With PBEsol, we obtain for Cd6SnS3Se4 in Cm an electronic DOS in a window of about ±0.4 eV centered on the Fermi energy of 0.084 states/eV per atom. Calculations on Sc2PdAu in P4/mmm with r²SCAN yield an electronic DOS in a window of about ±0.4 eV centered on the Fermi energy of 0.666 states/eV per atom. Calculations on Ni5CuIn9 in P31m with BEEF-vdW yield an electronic DOS in a window of about ±0.4 eV centered on the Fermi energy of 0.305 states/eV per atom. Calculations on Nb8Ta3AlMo4 in Pm-3m with LDA yield an electronic DOS in a window of about ±0.4 eV centered on the Fermi energy of 0.933 states/eV per atom. With PBEsol, we obtain for PtPd2Ni4 in R3m (ferromagnetic (11-20) planes stacked antiferromagnetically) an electronic DOS in a window of about ±0.4 eV centered on the Fermi energy of 2.070 states/eV per atom, a largest local spin magnetic moment μ_spin of 0.471 μ_B and an energy with respect to the ferromagnetically initialized state of 65.74 meV per Ni atom. Calculations on YNbSe4 in C2/c with PBEsol yield an electronic DOS in a window of about ±0.4 eV centered on the Fermi energy of 0.181 states/eV per atom. Calculations on Sc3RuCoAl3Ga in P-6 with PBEsol yield an electronic DOS in a window of about ±0.4 eV centered on the Fermi energy of 0.575 states/eV per atom. With LAK, we obtain for PdPtNi2Si4 in P1 an electronic DOS in a window of about ±0.4 eV centered on the Fermi energy of 0.294 states/eV per atom. Calculations on Ti2CN in P3m1 with WC yield an electronic DOS in a window of about ±0.4 eV centered on the Fermi energy of 0.366 states/eV per atom. Calculations on HfSnPt2S8 in P2/m ((001) plane strained biaxially by +1%) with rVV10 yield an electronic DOS in a window of about ±0.4 eV centered on the Fermi energy of 0.202 states/eV per atom, a strain energy of 2.047 meV atom⁻¹ and a mean biaxial stress (tension positive) of 1.608 GPa. Calculations on Hf2Zn3Si in Fmmm with HISS yield an electronic DOS in a window of about ±0.4 eV centered on the Fermi energy of 0.236 states/eV per atom. With LDA, we obtain for Si9C7 in P3m1 (at 8 GPa) an electronic DOS in a window of about ±0.4 eV centered on the Fermi energy of 0.176 states/eV per atom. With vdW-DF-C09, we obtain for Ru2Co3Si10 in R-3m (at 10 GPa) an electronic DOS in a window of about ±0.4 eV centered on the Fermi energy of 0.366 states/eV per atom. Calculations on IrCr2SbO8 in Cmmm with r²SCAN (remark: doubtful) yield an electronic DOS in a window of about ±0.4 eV centered on the Fermi energy of 0.208 states/eV per atom, a spin polarisation near the Fermi level of 84.78 % and a largest local spin magnetic moment μ_spin of 2.648 μ_B. With r2SCAN+D3(BJ), we obtain for TiNb2WSe8 in Pmm2 an electronic DOS in a window of about ±0.4 eV centered on the Fermi energy of 0.374 states/eV per atom, a spin polarisation near the Fermi level of 14.01 % and a largest local spin magnetic moment μ_spin of 0.466 μ_B. Calculations on Pt2CoRu5Al8 in I4/mmm ((100) plane strained biaxially by -1%) with vdW-DF2 yield an electronic DOS in a window of about ±0.4 eV centered on the Fermi energy of 0.474 states/eV per atom. With PBEsol, we obtain for Cu2Sn2Te3 in P2_1/c (remark: doubtful: the average over energy may be far from the value at the Fermi level itself, and can even change the other way) an electronic DOS in a window of about ±0.4 eV centered on the Fermi energy of 0.285 states/eV per atom. Calculations on Hf2CrSi2 in C2/m (ferromagnetic (010) planes stacked antiferromagnetically) with r²SCAN yield an electronic DOS in a window of about ±0.4 eV centered on the Fermi energy of 0.512 states/eV per atom, a largest local spin magnetic moment μ_spin of 2.386 μ_B and an E − E(FM start) of -10.41 meV per Cr atom. With HSE06, we obtain for Hf7AlC2N2 in Pmm2 ((001) plane strained biaxially by +1.5%) an electronic DOS in a window of about ±0.4 eV centered on the Fermi energy of 0.344 states/eV per atom. Calculations on CaSn2Cd3O6 in P4mm (in the CaSn2Zn3O6 lattice) with r²SCAN yield an electronic DOS in a window of about ±0.4 eV centered on the Fermi energy of 0.266 states/eV per atom. Calculations on MgNi2Te3 in P6_322 (biaxially strained by +1.6% in the (0001) plane, cell otherwise fixed) with r²SCAN yield an electronic DOS in a window of about ±0.4 eV centered on the Fermi energy of 0.612 states/eV per atom, a strain energy of 5.814 meV atom⁻¹ and a mean biaxial stress (tension positive) of 2.645 GPa. Calculations on Nb3VAs4Te4 in C2 (at 2 GPa) with r²SCAN yield an electronic DOS in a window of about ±0.4 eV centered on the Fermi energy of 0.464 states/eV per atom, a spin polarisation near the Fermi level of 27.95 % and a largest local spin magnetic moment μ_spin of 1.987 μ_B. With TASK, we obtain for pyrochlore Y2Mo2O7 ((001) plane strained biaxially by +2%) an electronic DOS in a window of about ±0.4 eV centered on the Fermi energy of 0.211 states/eV per atom, a spin polarisation near the Fermi level of 100 % and a largest local spin magnetic moment μ_spin of 1.896 μ_B. With PBEsol, we obtain for CaTi2O4 in Cmcm (+1.5% shear deformation between [100] and [001]) an electronic DOS in a window of about ±0.4 eV centered on the Fermi energy of 0.419 states/eV per atom, a strain energy of 0.723 meV atom⁻¹ and a τ_shear of 1.463 GPa. Calculations on Zr4Ti4CuAg3 in Cm ((010) plane strained biaxially by +1.5%) with PBEsol yield an electronic DOS in a window of about ±0.4 eV centered on the Fermi energy of 0.877 states/eV per atom, a strain energy of 3.462 meV atom⁻¹ and a mean biaxial stress (tension positive) of 2.074 GPa. With r²SCAN, we obtain for Mn16GaGe in C2/m an electronic DOS in a window of about ±0.4 eV centered on the Fermi energy of 1.090 states/eV per atom. Calculations on MnIn12 in Im-3 with LDA yield an electronic DOS in a window of about ±0.4 eV centered on the Fermi energy of 0.536 states/eV per atom, a spin polarisation near the Fermi level of -19.60 % and a largest local spin magnetic moment μ_spin of 3.469 μ_B. With vdW-DF2, we obtain for WPt6Ti5 in Cmmm an electronic DOS in a window of about ±0.4 eV centered on the Fermi energy of 0.865 states/eV per atom. Calculations on ordered Hf2.5Zr0.5Se4 in P1 with MVS yield an electronic DOS in a window of about ±0.4 eV centered on the Fermi energy of 0.436 states/eV per atom. With r²SCAN, we obtain for TiCoPtAl in P4_222 an electronic DOS in a window of about ±0.4 eV centered on the Fermi energy of 0.845 states/eV per atom. With r²SCAN, we obtain for Ba7Sb3N2 in I4/mmm (at 3 GPa) an electronic DOS in a window of about ±0.4 eV centered on the Fermi energy of 0.505 states/eV per atom. Calculations on La3YSc2O6 in C2/m with r²SCAN yield an electronic DOS in a window of about ±0.4 eV centered on the Fermi energy of 0.328 states/eV per atom.